Calculated properties

PET-MAD-S 1.6 (machine-learned potential) run on zirconium tin sulfide (ZrSn3S8) in R-3m, neutral vacant S site (next to 3 Sn), 24-atom cell, from the pure elements finished: defect formation energy = 1.73 eV
rSCAN run on SnGe2SeTe2 in P3m1, (11-20) surface, 8.4 Å film finished: calculated smallest direct gap = 0.840 eV